When KGdS2 (space group R-3m) (at 600 K) is calculated with r2SCAN+rVV10, the median group speed of heat-carrying modes in the direction of poorest heat conduction is 1.6 km s⁻¹ and the median lifetime of heat-carrying phonons along the direction of lowest thermal conductivity is 13 ps. When monoclinic Co3O6Y (space group C2/m) (300 K) is calculated with r2SCAN+U, the median heat-carrier speed in the most thermally conductive direction is 3.4 km s⁻¹ and the median lifetime of phonons carrying heat along the best-conducting direction is 9.3 ps. When monoclinic Bi2CaO4 (space group C2/m) (300 K) is calculated with r2SCAN, the median heat-carrier speed in the most thermally conductive direction is 2.0 km s⁻¹ and the median lifetime of phonons carrying heat along the best-conducting direction is 5.1 ps. We ran r2SCAN+rVV10 on monoclinic indium(II) selenide (300 K) and found that its median heat-carrier speed in the most thermally conductive direction is 1.6 km s⁻¹ and its median lifetime of phonons carrying heat along the best-conducting direction is 22 ps. We ran r2SCAN on orthorhombic O4PdTi (space group Cmmm) (600 K) and found that its median heat-carrier speed in the most thermally conductive direction is 3.7 km s⁻¹ and its median lifetime of phonons carrying heat along the best-conducting direction is 2.0 ps. We ran r2SCAN+U on monoclinic CuMnO8P2 (space group P21/m) (600 K) and found that its median group speed of heat-carrying modes in the direction of poorest heat conduction is 1.6 km s⁻¹ and its median lifetime of heat-carrying phonons along the direction of lowest thermal conductivity is 3.0 ps. When monoclinic Cl7CsTi2 (space group P21/m) (300 K) is calculated with r2SCAN+U+rVV10, the median heat-carrier speed in the most thermally conductive direction is 1.3 km s⁻¹ and the median lifetime of phonons carrying heat along the best-conducting direction is 2.6 ps. When orthorhombic Cs2NaSb2Y (space group Ibam) (300 K) is calculated with r2SCAN+rVV10, the median heat-carrier speed in the most thermally conductive direction is 1.2 km s⁻¹ and the median lifetime of phonons carrying heat along the best-conducting direction is 14 ps. We ran r2SCAN on orthorhombic cadmium monouranate (space group Cmmm) (300 K) and found that its median group speed of heat-carrying modes in the direction of poorest heat conduction is 2.0 km s⁻¹ and its median lifetime of heat-carrying phonons along the direction of lowest thermal conductivity is 12 ps. We ran r2SCAN+rVV10 on rhombohedral Bi2MgSe4 (space group R-3m) (300 K) and found that its median group speed of heat-carrying modes in the direction of poorest heat conduction is 1.6 km s⁻¹ and its median lifetime of heat-carrying phonons along the direction of lowest thermal conductivity is 110 ps. When orthorhombic ClGaS (space group Pmn21) (300 K) is calculated with r2SCAN+rVV10, the median heat-carrier speed in the most thermally conductive direction is 1.9 km s⁻¹ and the median lifetime of phonons carrying heat along the best-conducting direction is 5.9 ps. When orthorhombic BaCuSe3Y (space group Cmcm) (600 K) is calculated with r2SCAN+rVV10, the median group speed of heat-carrying modes in the direction of poorest heat conduction is 1.8 km s⁻¹ and the median lifetime of heat-carrying phonons along the direction of lowest thermal conductivity is 7.7 ps. We ran r2SCAN on orthorhombic Cl4La3O4Sb (space group Pmm2) (300 K) and found that its median heat-carrier speed in the most thermally conductive direction is 2.0 km s⁻¹ and its median lifetime of phonons carrying heat along the best-conducting direction is 3.4 ps. When 211 MAX phase vanadium aluminium carbide (600 K) is calculated with r2SCAN, the median group speed of heat-carrying modes in the direction of poorest heat conduction is 2.2 km s⁻¹ and the median lifetime of heat-carrying phonons along the direction of lowest thermal conductivity is 8.4 ps. When NiPS3 (space group R-3) (at 600 K) is calculated with r2SCAN+rVV10, the median heat-carrier speed in the most thermally conductive direction is 3.2 km s⁻¹ and the median lifetime of phonons carrying heat along the best-conducting direction is 5.4 ps. When monoclinic In4MnS8Zn (space group Cm) (300 K) is calculated with r2SCAN+rVV10, the median heat-carrier speed in the most thermally conductive direction is 1.7 km s⁻¹ and the median lifetime of phonons carrying heat along the best-conducting direction is 16 ps.